Relaxed structures from a DFT study of one Ar atom in silicon-rich hydrogenated amorphous silicon nitride (SiN:H) with 13% H (modelled as Si52N56H16)

They can include metastable forms, forms that only their symmetry keeps from distorting, and reference structures, such as a clean host or a free molecule. Many lattices were held, and may come from another functional. Learned potentials proposed many of the starting structures, and made any amorphous part.

A cell of the film with one added Ar (1 Ar, 16 H, 56 N and 52 Si atoms), relaxed in r2SCAN+rVV10:
125
Lattice="10.9977 -0.0205 -0.093 -0.0211 11.4647 -0.0557 -0.0921 -0.0551 11.6884" pbc="T T T"
Si 2.014 4.716 0.125
Si 8.718 11.243 0.178
N 1.198 1.119 0.29
Si 5.131 3.759 0.331
N 2.97 8.417 0.272
N 8.79 1.399 0.849
Si 5.766 11.42 0.783
Si 7.415 5.668 0.895
Si 8.706 8.214 0.874
Si 7.742 2.797 0.97
Si 4.544 8.57 0.957
H 4.41 2.73 1.119
N 8.638 4.309 1.053
N 0.862 9.884 1.059
Si 1.52 8.264 1.212
N 5.748 5.138 1.295
N 9.052 9.927 1.322
N 4.864 10.161 1.619
N 3.016 4.796 1.653
Si 1.06 1.464 1.985
N 7.996 6.988 1.967
Si 10.558 10.105 2.043
N 0.767 3.238 2.124
Si 10.153 4.089 2.119
Si 4.436 5.771 2.209
N 4.347 7.517 2.344
N 10.791 0.358 2.466
Si 9.374 1.274 2.488
N 6.855 2.624 2.511
H 10.435 8.776 2.703
Si 6.582 0.942 2.837
N 10.284 5.65 2.843
N 1.652 7.699 2.826
Si 2.192 3.903 2.943
N 9.479 2.878 3.125
Si 4.256 10.904 3.095
N 8.18 0.453 3.345
Si 8.695 6.248 3.39
Si 2.7 1.102 3.631
Si 3.189 8.085 3.584
Si 7.914 3.276 3.748
Si 0.696 6.436 3.673
N 7.563 4.955 3.883
N 4.592 5.429 3.886
N 3.065 2.778 4.047
N 1.785 5.159 3.99
N 5.507 0.333 4.083
N 3.558 9.664 4.077
H 6.712 8.267 4.476
Ar 0.47 9.7 4.546
Si 6.04 5.118 4.768
Si 3.165 5.666 4.844
N 8.985 7.16 4.861
Si 8.459 0.75 5
N 2.948 7.314 5.126
N 2.348 0.342 5.204
N 7.938 2.401 5.247
H 9.882 0.587 5.331
N 5.556 3.609 5.492
Si 3.845 3.207 5.618
Si 10.55 6.579 5.576
Si 7.438 7.577 5.572
Si 3.139 10.339 5.64
N 7.462 11.001 5.651
Si 5.876 0.079 5.789
H 9.561 9.62 5.818
H 10.225 5.184 6
N 6.471 6.23 6.045
H 0.721 2.15 6.249
N 3.269 4.732 6.211
H 10.882 10.876 6.302
Si 6.774 2.851 6.418
N 4.613 10.618 6.488
Si 1.884 1.302 6.586
Si 8.438 10.05 6.622
Si 2.236 7.692 6.651
N 2.134 9.406 6.745
N 6.132 1.387 6.918
N 3.323 2.188 6.941
N 0.579 7.202 6.978
N 7.636 8.564 6.96
Si 0.724 10.298 7.402
N 7.127 3.997 7.677
Si 3.943 5.324 7.67
Si 6.269 5.542 7.653
N 3.272 6.931 7.81
N 1.557 0.265 7.943
N 8.843 11.049 7.973
H 8.195 0.33 8.201
H 8.011 3.956 8.181
Si 4.671 10.515 8.266
N 10.698 9.318 8.369
Si 6.93 8.318 8.477
Si 5.706 1.151 8.573
Si 3.746 2.473 8.639
Si 0.02 7.639 8.586
H 9.782 6.829 8.708
N 5.269 8.902 8.668
N 3.517 4.149 8.883
N 6.835 6.65 8.932
Si 4.01 7.762 9.129
Si 2.644 -0.024 9.256
Si 9.389 10.074 9.261
H 6.913 1.345 9.42
N 7.963 9.071 9.63
N 2.811 1.63 9.841
H 0.339 2.587 9.967
N 1.017 7.499 10.009
N 4.506 6.356 10.125
Si 2.322 8.666 10.348
N 1.805 10.348 10.255
Si 3.723 4.858 10.441
H 6.709 2.884 10.468
Si 6.142 6.602 10.63
H 9.21 7.086 10.645
N 9.927 10.895 10.688
Si 1.531 2.35 10.843
Si 7.133 9.1 11.176
N 5.698 8.189 11.439
Si 0.634 10.917 11.391
N 6.474 2.911 11.453
Si 0.391 6.75 11.508
N 9.706 7.183 11.535
N 6.981 10.79 11.473
H 4.762 0.632 11.634

A cell of the film with one added Ar (1 Ar, 16 H, 56 N and 52 Si atoms), relaxed in r2SCAN+rVV10:
125
Lattice="10.9977 -0.0205 -0.093 -0.0211 11.4647 -0.0557 -0.0921 -0.0551 11.6884" pbc="T T T"
N 9.877 7.139 -0.04
N 7.286 10.639 -0.007
Si 1.984 4.698 0.109
H 5.652 0.891 0.158
N 0.888 1.192 0.21
Ar 3.457 0.469 0.347
Si 5.181 3.758 0.299
N 2.996 8.519 0.261
Si 8.865 11.071 0.409
Si 7.421 5.614 0.918
N 8.795 1.288 1.001
Si 7.766 2.724 1.036
Si 8.834 8.134 1.007
Si 4.581 8.558 0.968
Si 6.083 11.297 0.998
H 4.486 2.744 1.111
N 8.651 4.253 1.123
Si 1.548 8.337 1.225
N 0.943 9.985 1.199
N 5.745 5.124 1.304
N 3.005 4.759 1.629
N 9.309 9.755 1.629
N 5.002 10.106 1.688
Si 1.023 1.555 1.907
N 7.985 6.928 2.013
N 0.723 3.298 2.099
Si 10.12 4.098 2.189
Si 4.414 5.737 2.199
N 4.286 7.48 2.326
Si 10.784 10.247 2.378
N 10.863 0.502 2.591
Si 9.404 1.307 2.649
N 6.891 2.544 2.587
N 1.577 7.755 2.848
Si 2.162 3.908 2.921
N 10.249 5.66 2.897
Si 6.693 0.859 3.002
Si 4.303 10.884 3.116
N 9.487 2.915 3.257
Si 2.698 1.09 3.542
Si 8.652 6.211 3.451
N 8.289 0.438 3.559
Si 3.15 8.072 3.575
Si 0.666 6.455 3.691
Si 7.896 3.26 3.838
H 0.038 9.619 3.762
N 7.517 4.927 3.932
N 4.567 5.389 3.874
N 3.015 2.766 4.021
N 1.764 5.174 3.954
N 3.548 9.644 4.042
N 5.506 0.311 4.159
H 6.686 8.245 4.501
Si 5.989 5.086 4.792
Si 3.144 5.642 4.821
N 8.942 7.123 4.919
N 2.245 0.297 5.083
N 2.95 7.282 5.106
Si 8.448 0.781 5.214
N 7.878 2.419 5.362
N 5.479 3.586 5.521
Si 3.76 3.181 5.604
Si 10.523 6.547 5.592
Si 7.387 7.55 5.61
Si 3.046 10.315 5.567
H 9.83 0.642 5.678
H 9.399 9.582 5.752
H 10.896 10.464 5.849
N 7.382 11.052 5.808
Si 5.787 0.085 5.873
H 10.224 5.132 5.968
H 0.613 2.144 6.073
N 6.407 6.206 6.066
N 3.2 4.715 6.196
Si 1.733 1.258 6.447
Si 6.669 2.849 6.495
N 4.486 10.615 6.487
Si 2.204 7.644 6.614
N 2.051 9.339 6.61
Si 8.356 10.011 6.671
N 3.161 2.15 6.884
N 5.989 1.404 7
N 0.565 7.131 6.99
N 7.544 8.538 7
Si 0.584 10.148 7.173
N 1.3 0.174 7.746
Si 3.874 5.304 7.657
Si 6.188 5.532 7.676
N 7.028 3.989 7.751
N 3.233 6.92 7.802
N 8.823 10.985 8.034
H 7.937 3.972 8.21
H 8.172 0.263 8.277
N 10.628 9.242 8.29
Si 4.494 10.5 8.26
Si 6.847 8.306 8.522
Si 5.494 1.138 8.633
Si 3.52 2.453 8.587
Si 0.003 7.579 8.591
H 9.791 6.737 8.749
N 5.189 8.918 8.703
N 3.423 4.137 8.863
N 6.746 6.633 8.945
Si 2.353 -0.046 9.108
Si 3.953 7.746 9.131
Si 9.365 9.978 9.296
H 6.656 1.276 9.549
N 2.43 1.638 9.65
N 7.949 8.973 9.669
H 0.037 2.749 9.938
N 1.006 7.498 10.014
N 4.443 6.352 10.156
N 1.652 10.341 10.217
Si 2.284 8.699 10.334
Si 3.696 4.821 10.427
H 6.817 2.893 10.491
Si 6.101 6.552 10.647
Si 1.25 2.396 10.741
H 9.223 6.89 10.815
N 9.899 10.704 10.786
Si 7.259 8.948 11.267
Si 0.562 10.898 11.435
N 6.572 2.986 11.468
Si 0.469 6.75 11.536
N 5.767 8.119 11.494

A cell of the film with one added Ar (1 Ar, 16 H, 56 N and 52 Si atoms), relaxed in r2SCAN+rVV10:
125
Lattice="11.427 0.189 -0.0512 0.1882 11.3242 -0.0172 -0.0513 -0.0174 10.9623" pbc="T T T"
Si 4.64 7.614 0.085
N 8.74 6.064 0.196
Si 8.219 1.479 0.272
Si 3.307 2.59 0.269
N 8.813 8.897 0.327
Si 0.962 10.757 0.294
H 0.309 3.425 0.437
N 0.672 5.693 0.391
Si 5.487 0.418 0.784
Si 8.704 4.446 0.783
Si 2.359 5.761 0.802
N 6.598 1.734 1.039
N 11.35 9.662 0.98
N 3.785 1.018 1.137
N 3.179 4.144 1.193
Si 8.734 7.412 1.259
Si 8.379 10.232 1.372
N 6.614 10.301 1.42
Si 6.333 5.936 1.49
H 3.604 9.924 1.518
N 8.884 0.488 1.551
N 7.163 4.441 1.577
N 4.708 8.244 1.718
Si 2.772 11.114 1.654
Si 11.164 5.736 1.845
N 9.99 4.455 1.914
N 7.216 7.361 2.004
N 10.282 7.259 2.101
Si 6.25 8.805 2.249
Si 6.752 2.934 2.309
N 2.397 6.712 2.322
N 4.975 5.762 2.521
Si 10.703 8.902 2.474
Si 4.082 4.333 2.699
Si 3.997 7.142 2.818
N 9.079 9.526 2.813
N 8.294 2.61 3.211
N 5.28 3.157 3.24
Si 8.986 0.989 3.29
N 2.114 11.072 3.303
Si 1.473 5.718 3.427
Si 9.31 4.058 3.456
H 3.943 1.236 3.591
N 10.682 0.978 3.781
N 2.843 4.707 3.898
H 8.457 5.164 3.875
N 0.186 9.038 3.94
N 6.546 9.155 3.931
Si 0.6 10.736 4.097
Si 2.701 0.92 4.282
Si 8.197 9.657 4.276
N 1.643 2.261 4.402
N 4.199 7.663 4.426
N 10.649 3.908 4.515
N 8.291 11.395 4.575
Si 11.378 2.337 4.664
N 0.549 6.273 4.839
H 5.681 1.192 4.933
Si 5.398 2.64 4.927
H 4.152 6.833 5.031
Si 2.513 3.61 5.116
Si 5.314 8.845 5.062
Si 0.552 7.942 5.321
H 0.889 10.866 5.535
H 6.536 3.303 5.595
N 3.942 2.971 5.813
Si 11.368 5.046 5.752
N 3.059 0.438 5.893
Ar 7.603 5.602 6.051
Si 3.905 10.246 6.178
Si 8.047 0.361 6.328
N 1.446 4.174 6.307
Si 9.136 8.807 6.314
N 11.214 2.143 6.372
H 4.915 5.99 6.387
N 10.8 8.352 6.516
N 5.92 8.34 6.63
Si 2.391 8.661 6.66
Si 3.202 1.81 6.905
H 8.36 7.76 6.969
N 8.932 10.3 7.129
Si 9.726 1.859 7.194
N 6.564 0.13 7.322
Si 1.122 2.735 7.281
Si 4.965 7.051 7.433
Si 6.138 9.768 7.647
N 3.296 7.5 7.717
N 1.421 9.645 7.838
N 4.509 10.241 7.807
N 9.148 3.31 7.932
H 11.222 0.338 7.954
Si 11.513 8.773 8.039
Si 10.523 4.412 8.072
N 10.363 0.738 8.349
N 3.909 1.584 8.409
Si 9.46 10.816 8.705
N 0.48 3.257 8.809
H 3.638 4.773 8.793
N 4.592 4.423 8.887
N 0.848 7.237 8.923
H 6.799 9.282 8.876
Si 6.609 0.729 8.963
N 6.456 2.438 9.013
N 7.333 5.044 9.027
N 10.121 5.744 9.043
H 8.111 7.543 9.042
Si 7.863 3.422 9.102
Si 4.079 11.292 9.071
Si 5.731 5.675 9.239
N 10.402 9.479 9.168
Si 2.49 7.666 9.265
Si 4.748 2.784 9.366
Si 8.518 6.205 9.469
Si 2.181 9.942 9.478
N 8.118 0.364 9.785
H 10.894 1.044 9.882
N 5.347 0.113 10.025
Si 11.235 6.688 10.022
H 4.81 8.695 10.094
Si 0.866 2.504 10.436
N 3.1 6.787 10.624
N 8.641 3.06 10.679
Si 10.383 8.758 10.71
N 0.113 0.962 10.751
N 5.75 6.348 10.84

A cell of the film with one added Ar (1 Ar, 16 H, 56 N and 52 Si atoms), relaxed in r2SCAN+rVV10:
125
Lattice="11.427 0.189 -0.0512 0.1882 11.3242 -0.0172 -0.0513 -0.0174 10.9623" pbc="T T T"
Si 9.154 1.243 -0.012
N 8.713 6.035 0.112
Si 4.634 7.743 0.094
Si 0.741 10.951 0.248
H 11.456 3.763 0.31
N 0.546 5.768 0.292
N 8.79 8.851 0.254
Si 2.357 5.776 0.62
Si 8.669 4.446 0.754
Si 5.787 11.391 0.848
N 11.259 9.73 0.867
Si 4.418 2.143 0.964
N 3.903 0.384 1.113
Si 8.728 7.366 1.208
H 2.723 9.502 1.34
Si 8.423 10.169 1.324
Si 6.267 5.863 1.446
N 6.726 10.103 1.437
N 8.772 0.502 1.486
N 6.081 1.649 1.492
N 7.101 4.306 1.462
Si 2.636 10.946 1.636
Si 11.171 5.778 1.774
N 4.722 8.29 1.761
N 3.553 3.14 1.892
N 9.911 4.534 1.915
N 7.241 7.234 2.017
N 10.279 7.288 2.045
N 2.321 6.858 2.322
Si 6.295 8.667 2.304
N 4.87 5.726 2.415
Si 10.742 8.917 2.399
Si 6.737 2.896 2.516
Si 3.94 7.145 2.791
N 9.142 9.55 2.76
Si 4.184 4.234 2.924
Si 9.019 0.983 3.248
N 8.36 2.595 3.227
Si 1.523 5.739 3.336
N 2.216 11.114 3.337
Si 9.312 4.07 3.464
N 10.746 0.985 3.68
H 4.142 1.263 3.68
N 5.599 3.459 3.718
N 0.249 9.07 3.849
N 2.877 4.815 4.001
N 6.605 9.086 3.954
H 8.426 5.088 4.08
Si 0.674 10.754 4.064
Si 8.242 9.63 4.205
Si 2.843 0.995 4.289
N 10.727 3.924 4.403
N 4.247 7.65 4.413
N 1.739 2.304 4.458
N 8.289 11.376 4.494
Si 0.034 2.172 4.615
N 0.544 6.286 4.746
H 4.123 6.836 5.025
Si 5.352 8.809 5.084
Si 2.524 3.701 5.207
Si 0.615 7.95 5.217
Si 5.572 3.187 5.414
H 0.897 10.881 5.515
Si 11.355 5.091 5.616
H 6.234 1.889 5.709
N 3.156 0.536 5.947
N 3.924 3.122 6.02
Si 8.008 0.305 6.244
H 6.314 4.222 6.175
Si 9.183 8.71 6.155
Si 3.979 10.315 6.188
N 11.177 2.159 6.255
N 1.355 4.205 6.356
H 4.844 5.975 6.409
N 10.845 8.326 6.407
Si 2.415 8.744 6.591
H 8.399 7.588 6.714
N 5.93 8.287 6.661
Si 3.232 1.877 7.043
Si 9.653 1.878 6.973
N 8.96 10.221 6.962
Si 1.003 2.761 7.298
N 6.829 11.396 7.346
H 11.212 0.191 7.496
Si 4.901 7.028 7.459
N 8.986 3.321 7.677
N 3.274 7.615 7.703
N 1.372 9.713 7.731
Si 6.16 9.714 7.676
Si 10.299 4.563 7.766
N 4.556 10.245 7.829
Si 0.108 8.554 7.982
N 10.454 0.615 8.064
N 3.988 1.591 8.532
Si 9.484 10.691 8.511
N 0.027 3.29 8.678
N 0.843 7.244 8.843
H 10.89 0.942 8.941
N 9.995 5.841 8.85
H 6.853 9.228 8.884
Si 6.732 0.677 9.002
Si 7.834 3.443 8.952
N 7.258 5.041 8.968
H 7.948 7.57 9.008
N 6.547 2.377 9.105
N 10.406 9.424 9.056
Si 4.167 11.275 9.128
Si 2.44 7.82 9.234
N 4.533 4.332 9.339
Si 5.634 5.648 9.297
Si 8.414 6.244 9.397
Si 2.087 10.124 9.4
N 8.338 0.314 9.639
Si 4.861 2.673 9.615
Si 11.167 6.705 9.901
H 3.735 4.618 9.953
N 5.704 11.336 10.032
Si 10.908 2.937 10.204
H 4.915 8.846 10.159
Ar 2.007 2.36 10.495
N 8.98 3.08 10.484
N 3.05 7.107 10.625
Si 10.35 8.737 10.619
N 10.819 1.23 10.712
N 5.728 6.432 10.83

A cell of the film with one added Ar (1 Ar, 16 H, 56 N and 52 Si atoms), relaxed in r2SCAN+rVV10:
125
Lattice="11.427 0.189 -0.0512 0.1882 11.3242 -0.0172 -0.0513 -0.0174 10.9623" pbc="T T T"
Si 4.718 7.378 0.028
Ar 3.933 9.795 0.138
Si 3.318 2.601 0.248
N 8.752 6.031 0.165
Si 8.229 1.478 0.265
N 8.842 8.89 0.306
Si 1.068 10.71 0.327
H 0.298 3.386 0.446
N 0.671 5.668 0.376
Si 5.491 0.462 0.762
Si 8.719 4.432 0.798
Si 2.358 5.75 0.77
N 6.614 1.745 1.036
N 11.385 9.648 0.964
N 3.782 1.075 1.16
N 3.183 4.149 1.175
Si 8.758 7.391 1.218
Si 8.382 10.23 1.345
N 6.614 10.286 1.366
Si 6.357 5.869 1.527
N 8.88 0.494 1.559
N 7.215 4.409 1.646
N 4.786 8.089 1.658
Si 11.165 5.726 1.841
Si 2.815 11.184 1.893
N 9.96 4.476 1.974
N 7.245 7.324 1.958
N 10.298 7.256 2.074
Si 6.272 8.765 2.197
Si 6.748 2.911 2.337
N 2.42 6.704 2.286
H 3.856 10.259 2.403
Si 10.702 8.903 2.45
N 5.01 5.707 2.577
Si 4.073 4.305 2.688
Si 4.026 7.094 2.808
N 9.074 9.517 2.783
N 5.256 3.113 3.234
Si 8.947 0.993 3.314
N 8.261 2.604 3.27
Si 1.478 5.724 3.396
N 1.943 11.188 3.402
Si 9.254 4.078 3.517
H 3.887 1.191 3.619
N 10.613 1.011 3.842
N 2.838 4.723 3.882
N 0.142 9.052 3.939
N 6.543 9.127 3.879
H 8.392 5.147 4.068
Si 8.188 9.628 4.244
Si 0.483 10.76 4.179
Si 2.639 0.966 4.349
N 1.616 2.324 4.434
N 4.191 7.674 4.402
N 10.619 3.925 4.545
N 8.265 11.358 4.571
Si 11.348 2.368 4.687
N 0.54 6.27 4.798
Si 5.449 2.922 4.983
H 4.138 6.852 5.017
Si 5.316 8.855 5.025
Si 2.491 3.668 5.126
H 6.002 1.577 5.211
Si 0.525 7.93 5.283
H 6.375 3.95 5.518
H 0.74 10.829 5.625
N 3.924 3.028 5.795
Si 11.35 5.07 5.751
N 3.035 0.459 5.931
Si 3.902 10.256 6.154
Si 8.059 0.313 6.323
N 1.432 4.224 6.327
H 5.042 5.988 6.337
Si 9.1 8.723 6.266
N 11.231 2.147 6.393
N 10.766 8.279 6.482
N 5.942 8.36 6.595
Si 2.381 8.643 6.578
H 8.335 7.573 6.786
Si 3.21 1.87 6.88
N 8.893 10.209 7.125
Si 9.748 1.82 7.201
N 6.584 0.135 7.322
Si 1.13 2.763 7.284
Si 5.003 7.049 7.387
N 3.309 7.469 7.622
Si 6.162 9.777 7.629
N 1.349 9.617 7.722
N 4.531 10.244 7.773
N 9.176 3.278 7.922
H 11.221 0.285 7.95
Si 11.485 8.716 7.99
Si 10.532 4.4 8.059
N 3.955 1.64 8.345
N 10.364 0.685 8.351
H 3.682 4.756 8.608
Si 9.449 10.766 8.694
N 0.487 3.254 8.818
N 4.624 4.399 8.766
Si 6.623 0.752 8.949
N 7.386 5.048 8.913
N 0.864 7.21 8.879
H 6.794 9.288 8.871
N 6.493 2.458 9.002
N 10.144 5.74 9.02
H 8.133 7.547 9.043
Si 4.06 11.361 8.96
Si 7.9 3.425 9.079
N 10.41 9.437 9.143
Si 5.772 5.613 9.172
Si 2.512 7.665 9.184
Si 4.776 2.796 9.339
Si 2.119 9.972 9.293
Si 8.544 6.197 9.434
N 8.119 0.348 9.784
H 5.094 8.257 9.904
N 5.322 0.208 9.982
H 10.936 0.971 9.965
Si 11.261 6.673 9.997
Si 0.887 2.492 10.435
N 3.101 6.754 10.559
N 8.656 3.063 10.675
Si 10.416 8.744 10.695
N 0.202 0.919 10.783
N 5.751 6.074 10.854

A cell of the film with one added Ar (1 Ar, 16 H, 56 N and 52 Si atoms), relaxed in r2SCAN+rVV10:
125
Lattice="11.427 0.189 -0.0512 0.1882 11.3242 -0.0172 -0.0513 -0.0174 10.9623" pbc="T T T"
Si 4.482 7.46 0.078
N 8.697 6.079 0.193
Si 8.203 1.498 0.267
Si 3.293 2.588 0.278
Si 1.001 10.737 0.317
N 0.58 5.643 0.436
N 8.902 8.928 0.429
H 0.281 3.385 0.463
Si 5.49 0.443 0.794
Si 8.664 4.465 0.812
Si 2.26 5.683 0.832
N 6.591 1.759 1.045
N 11.396 9.653 1.007
N 3.789 1.032 1.143
N 3.124 4.112 1.23
Si 8.729 7.414 1.282
Si 8.393 10.267 1.43
Si 6.281 5.926 1.486
N 6.62 10.356 1.488
N 8.886 0.526 1.557
N 7.134 4.451 1.614
H 3.667 9.958 1.613
N 4.663 8.216 1.658
Si 2.798 11.123 1.689
Si 11.111 5.73 1.904
N 9.897 4.497 1.997
N 7.173 7.37 1.954
N 10.255 7.259 2.153
Si 6.206 8.808 2.218
Si 6.723 2.942 2.335
N 2.342 6.689 2.318
N 4.935 5.769 2.537
Si 10.694 8.909 2.493
Si 4.046 4.337 2.716
Si 3.94 7.143 2.792
N 9.085 9.558 2.855
Si 8.974 1.014 3.303
N 8.254 2.625 3.26
N 5.246 3.17 3.253
N 2.108 11.096 3.323
Si 9.247 4.077 3.55
Si 1.443 5.713 3.457
H 3.99 1.202 3.644
N 10.672 0.992 3.799
N 2.825 4.725 3.929
N 6.506 9.145 3.903
N 0.186 9.045 3.955
H 8.391 5.136 4.132
Si 0.593 10.748 4.112
Si 2.719 0.928 4.306
Si 8.154 9.677 4.278
N 1.656 2.271 4.42
N 4.115 7.693 4.389
N 10.639 3.91 4.543
N 8.258 11.416 4.558
Si 11.384 2.346 4.676
N 0.529 6.275 4.865
Si 5.443 2.903 4.996
H 4.067 6.865 4.997
Si 5.259 8.84 5.014
H 5.984 1.547 5.134
Si 2.504 3.626 5.146
Si 0.529 7.947 5.333
H 6.389 3.899 5.56
H 0.881 10.875 5.551
N 3.933 2.999 5.844
Si 11.353 5.047 5.782
N 3.061 0.443 5.921
Si 3.882 10.239 6.191
Si 8.069 0.399 6.299
N 1.434 4.184 6.335
Si 9.107 8.811 6.286
N 11.231 2.144 6.386
H 4.934 5.986 6.356
N 10.766 8.345 6.519
N 5.873 8.328 6.554
Si 2.363 8.653 6.674
H 8.311 7.7 6.839
Si 3.214 1.82 6.921
N 8.962 10.33 7.087
N 6.557 0.237 7.235
Si 9.741 1.858 7.197
Si 1.132 2.735 7.3
Si 4.95 7.05 7.404
Si 6.174 9.847 7.44
N 3.273 7.481 7.712
N 1.39 9.63 7.847
N 4.557 10.223 7.808
N 9.146 3.301 7.937
H 11.229 0.333 7.959
Si 11.478 8.755 8.043
Si 10.527 4.39 8.092
H 7.196 9.401 8.338
N 10.374 0.738 8.358
N 3.907 1.561 8.425
H 3.62 4.748 8.706
Si 9.459 10.822 8.693
N 0.481 3.239 8.829
N 4.572 4.394 8.808
Si 6.6 0.746 8.929
N 0.803 7.206 8.915
H 8.254 7.522 8.948
N 6.447 2.452 9.021
N 7.324 5.063 8.978
Si 7.856 3.435 9.096
N 10.124 5.695 9.081
Si 4.091 11.262 9.075
Si 5.699 5.643 9.203
N 10.375 9.471 9.178
Si 2.45 7.616 9.268
Si 4.732 2.783 9.366
Si 8.531 6.187 9.452
Si 2.168 9.899 9.48
N 8.107 0.376 9.764
H 10.915 1.003 9.9
N 5.355 0.123 10.028
Si 11.212 6.669 10.047
H 4.344 8.469 10.001
Ar 6.581 8.742 10.201
Si 0.861 2.485 10.452
N 2.96 6.649 10.615
N 8.621 3.089 10.69
Si 10.417 8.768 10.735
N 0.137 0.93 10.764
N 5.614 6.211 10.844

A cell of the film with one added Ar (1 Ar, 16 H, 56 N and 52 Si atoms), relaxed in r2SCAN+rVV10:
125
Lattice="11.099 -0.0398 -0.0153 -0.0393 11.3021 -0.1179 -0.0156 -0.1183 11.2209" pbc="T T T"
N 1.465 7.098 -0.063
Si 8.304 7.896 -0.062
Si 0.862 5.427 0.029
N 7.563 9.426 -0.014
Si 10.63 1.591 0.25
Si 1.654 2.6 0.305
N 9.957 8.068 0.429
N 10.348 5.092 0.535
Si 3.598 4.774 0.558
N 5.027 10.073 0.573
N 1.934 4.317 0.818
Si 0.823 10.463 0.84
N 9.297 2.572 0.852
N 4.09 6.406 0.929
H 4.396 1.171 1.015
Si 7.46 6.056 1.027
Si 3.532 9.42 1.107
N 2.481 10.798 1.056
H 5.304 3.318 1.348
Si 6.507 9.6 1.315
N 10.914 0.373 1.43
Si 2.988 1.119 1.415
N 4.333 3.591 1.47
Si 5.498 6.564 1.976
H 6.22 1.462 2.074
Si 10.445 8.267 2.058
Si 10.026 5.511 2.224
N 0.664 9.404 2.166
H 7.115 10.638 2.173
N 6.396 8.15 2.327
N 8.476 6.276 2.436
N 0.061 6.808 2.52
Si 9.304 2.562 2.711
N 3.274 8.587 2.652
N 2.812 1.729 3.015
Si 3.647 3.2 3.012
N 9.202 8.838 3.123
Si 10.722 0.676 3.2
N 10.097 4.068 3.227
Si 7.875 7.735 3.346
Si 1.917 9.409 3.402
Si 6.182 1.712 3.53
N 5.004 6.075 3.564
H 6.219 10.765 3.645
N 7.816 2.469 3.751
N 5.114 3.036 3.874
Si 3.762 7.381 3.853
N 2.326 6.347 4.033
H 7.977 5.026 4.068
Si 0.766 6.988 4.066
N 5.579 0.119 4.165
N 2.674 10.705 4.234
Si 1.99 0.952 4.306
Si 9.597 10.144 4.273
Si 2.463 4.666 4.371
Si 5.182 4.594 4.624
N 1.073 8.581 4.663
H 8.287 10.628 4.808
Si 7.878 3.824 4.888
Si 10.544 4.407 4.91
N 10.64 6.139 4.926
Si 4.288 10.405 4.882
N 4.328 8.596 4.995
N 1.071 3.911 5.197
N 3.734 4.774 5.51
N 6.438 4.176 5.73
N 2.406 1.582 5.882
Si 7.468 7.932 5.867
N 9.243 3.855 5.976
Si -0.006 9.173 5.976
N 6.207 6.812 6.226
Si 10.331 6.926 6.379
Si 5.079 8.102 6.485
N 6.476 9.202 6.536
Si 1.486 2.879 6.553
N 4.435 10.938 6.56
H 10.962 1.356 6.656
H 4.771 2.238 6.79
N 8.817 7.583 6.871
H 6.993 0.478 7.003
Si 3.745 1.195 6.998
Si 6.35 5.303 6.983
Si 3.336 5.119 7.091
N 0.131 2.153 7.313
Si 6.054 10.673 7.277
N 10.563 5.525 7.443
H 1.182 10.729 7.352
N 0.298 10.222 7.459
N 2.508 3.726 7.63
N 2.268 6.453 7.596
Si 9.262 4.422 7.688
N 4.86 5.294 7.83
H 8.969 1.242 7.861
N 7.662 4.995 8.049
Si 3.347 7.778 8.104
H 2.546 9.005 8.302
Si 0.731 6.092 8.458
Si 9.201 7.956 8.526
Si 10.09 1.896 8.585
N 10.886 7.462 9.002
N 9.138 9.643 8.952
N 6.145 10.465 9.03
Ar 6.329 2.471 9.069
Si 10.723 10.417 9.104
H 2.19 11.036 9.148
N 9.575 3.43 9.216
Si 3.181 0.869 9.292
Si 2.441 3.829 9.314
Si 4.882 5.767 9.472
N 1.062 4.851 9.605
Si 7.273 5.666 9.599
N 8.152 7.154 9.565
N 4.016 7.283 9.626
N 10.567 0.777 9.823
Si 7.741 10.303 9.806
N 2.334 2.259 9.936
N 3.829 4.553 10.098
H 8.138 0.36 10.345
Si 5.109 11.101 10.35
N 0.522 9.731 10.467
Si 0.197 8.041 10.587
Si 9.236 3.852 10.945
N 7.748 4.714 11.005
H 6.013 0.832 11.086
Si 3.159 7.423 11.136
